DFT results

Crystal	Symmetry	System	Method	Remark	Result
amorphous InGaZnO4	-	O atom (neighbours Zn at 1.96 Å (which has 4 O), Zn at 2.03 Å (4 O), In at 2.19 Å (6 O), In at 2.23 Å (6 O); 2.58 Å from the defect) at an O vacancy (charge +2; the missing O was bonded to 1 Ga and 2 Zn; nearest metals Zn at 2.2 Å, Ga at 2.5 Å, Zn at 2.8 Å, Ga at 3.1 Å and Ga at 3.5 Å)	LAK ΔSCF on r²SCAN geometries	not checked against measurements; a learned potential made the glass; without the cell's charged background, about 0.2 eV higher per unit of positive charge	O 1s XPS binding energy shift vs. the mean over O atoms in the defect-free film -0.14 eV
quartz (silica)	P3$_2$21	complex formed by H at an interstitial site and H at an interstitial site ($\mathrm{H_{i}}$–$\mathrm{H_{i}}$), charge 0, atom: O with 2 Si at 1.60 to 1.62 Å, 2.2 Å from the defect	r²SCAN ΔSCF	such values missed their lab check	O 1s core-electron binding energy shift (ΔCEBE) relative to the pristine lattice -0.10 eV; initial-state term of ΔE$_B$(O 1s) (defective minus perfect crystal) -0.08 eV; final-state term of the O 1s CLS (referenced to the defect-free bulk) -0.02 eV
monoclinic HfO$_2$(-111) hydroxylated to 2.3 bridged and 2.3 terminal OH groups/nm²	-	O atom (bonded to H and P; donating an H bond to O; O-P 1.56 Å) of intact adsorbed BuPO3H2, coverage 0.76 per nm²	r²SCAN ΔSCF on r²SCAN+rVV10 geometries	not checked against measurements; at best metastable, as a reacted form is lower	core-level O 1s binding-energy shift (relative to O bonded to H and P in gaseous BuPO3H2) -1.63 eV; initial-state part of the O 1s shift (relative to O bonded to H and P in gaseous BuPO3H2) -0.19 eV; final-state (screening) part of the O 1s shift (relative to O bonded to H and P in gaseous BuPO3H2) -1.44 eV
film of HfO$_2$ on SiO$_2$-covered Si(001)	-	O atom (bonded to 2 Si at 1.63 to 1.64 Å with an angle of 158°; 2.6 Å from the defect's centre; 0.1 Å into the Si from the Si/SiO2 interface at the channel's upper face) at interstitial H (charge 0; spin moment 1 μB; 0.2 Å into the Si from the Si/SiO2 interface at the channel's upper face) in a stack	HSE06 ΔSCF	atoms' shifts narrowly missed their lab check; one small model of the interface; the mean of any spin-split line; includes this model's interface dipole	shift in the oxygen 1s binding energy from its average in the interior of the amorphous SiO$_2$ on the channel's upper face in the structure without the defect -0.85 eV
orthorhombic Hf$_{0.5}$Zr$_{0.5}$O$_2$(100)/amorphous SiO$_2$ stack	-	O atom (bonded to 2 Hf at 2.09 to 2.10 Å and 1 Zr at 2.21 Å; 2.5 Å from the defect's centre; 5.5 Å into the orthorhombic Hf0.5Zr0.5O2 from the interface) at an O vacancy (charge +2; 3.0 Å into the orthorhombic Hf0.5Zr0.5O2 from the interface) in a stack	PBEsol ΔSCF on HSE06 geometries	atoms' shifts narrowly missed their lab check; one small model of the interface; the alloy is an ordered stand-in	core-level O 1s binding-energy shift (relative to the mean line inside the orthorhombic Hf0.5Zr0.5O2 without the defect) 0.43 eV; initial-state part of the O 1s shift (relative to the mean line inside the orthorhombic Hf0.5Zr0.5O2 without the defect) 0.50 eV; final-state contribution to the O 1s core-level shift relative to the average line inside defect-free orthorhombic Hf$_{0.5}$Zr$_{0.5}$O$_2$ -0.07 eV
SiO2 on Si(110) (model 2)	-	O atom (bonded to 3 Si at 1.77 to 1.91 Å; 1.8 Å from the defect's centre; 3.1 Å into the amorphous SiO2 from the interface) at a Si dangling bond (backed by three O) (charge +1; 3.2 Å into the amorphous SiO2 from the interface) in a stack	HSE06 ΔSCF	atoms' shifts narrowly missed their lab check; one small model of the interface	oxygen 1s binding energy minus its average over the interior of the amorphous SiO$_2$ lacking the defect 2.32 eV
non-crystalline In–Ga–Zn oxide with [In]:[Ga]:[Zn] = 1:3:6	-	O atom (neighbours Ga at 1.88 Å (which has 4 O), Zn at 2.03 Å (3 O), Zn at 2.06 Å (4 O), Zn at 2.34 Å (5 O); 2.49 Å from the defect) at an O vacancy holding one H (charge +1; as H on metal; the missing O was bonded to 1 Ga and 3 Zn; nearest metals Zn at 1.7 Å, Zn at 1.9 Å, Zn at 2.2 Å, Ga at 2.9 Å and Zn at 2.9 Å)	HSE06 ΔSCF on r²SCAN geometries	not checked against measurements; a learned potential made the glass; without the cell's charged background, about 0.2 eV higher per unit of positive charge	O 1s XPS binding energy shift vs. the mean over O atoms in the defect-free film 0.41 eV
non-crystalline In–Ga–Zn oxide with [In]:[Ga]:[Zn] = 2:1:2	-	O atom (neighbours Zn at 1.98 Å (which has 4 O), Zn at 2.00 Å (4 O), In at 2.09 Å (5 O), Zn at 2.16 Å (5 O); 2.48 Å from the defect) at interstitial H (charge -1; as H on metal; nearest metals Zn at 1.5 Å, Zn at 1.9 Å, Zn at 2.3 Å, In at 2.7 Å and Zn at 3.3 Å)	HSE06 ΔSCF on r²SCAN geometries	not checked against measurements; a learned potential made the glass; usually not the lowest form at this charge; includes a lasting rearrangement of the glass; without the cell's charged background, about 0.2 eV higher per unit of positive charge	O 1s XPS binding energy shift vs. the mean over O atoms in the defect-free film -0.68 eV
clean Si(100)-p(2×2) surface with asymmetric dimers	-	O atom (bonded to C, and to Si of the surface; O-C 1.31 Å, O-surface Si 1.83 Å) of intact adsorbed Mo(CO)6, coverage 0.85 per nm²	HSE06 ΔSCF on r²SCAN+rVV10 geometries	not checked against measurements; at best metastable, as a reacted form is lower; less sure, as electrons probably drifted into a level that the hole pulls down	core-level O 1s binding-energy shift (relative to O bonded to C in gaseous hexacarbonylmolybdenum) -2.55 eV
amorphous In-Ga-Zn oxide (In:Ga:Zn = 2:1:1)	-	O atom (of a hydroxyl; neighbours Zn at 1.96 Å (which has 4 O), In at 2.22 Å (6 O); H at 0.968 Å; 0.97 Å from the defect) at interstitial H (charge -1; as a hydroxyl; nearest metals Zn at 2.4 Å, Ga at 2.9 Å, In at 2.9 Å, In at 2.9 Å and In at 3.0 Å)	LAK ΔSCF on r²SCAN geometries	a learned potential made the glass; it may ionize in a larger cell; metals trap two of the electrons, and in HSE06 such forms are almost never as stable as charge +1; without the cell's charged background, about 0.2 eV higher per unit of positive charge	O 1s XPS binding energy shift vs. the mean over O atoms in the defect-free film 0.39 eV
SiO2 on GaN(1-100)	-	O atom (bonded to 2 Si at 1.60 to 1.61 Å with an angle of 140°; 5.9 Å into the amorphous SiO2 from the interface) in a stack	HSE06 ΔSCF	atoms' shifts narrowly missed their lab check; one small model of the interface	O 1s chemical shift from the average binding energy in the bulk-like region of the amorphous SiO$_2$ 0.02 eV
non-crystalline In–Ga–Zn oxide with [In]:[Ga]:[Zn] = 1:1:4	-	O atom (neighbours Zn at 1.96 Å (which has 4 O), Zn at 1.97 Å (4 O), Zn at 2.01 Å (4 O), In at 2.22 Å (6 O)), defect-free, quenched sample 1	r²SCAN ΔSCF	not checked against measurements; a learned potential made the glass	O 1s XPS binding energy shift vs. the mean over O atoms in the defect-free film -0.29 eV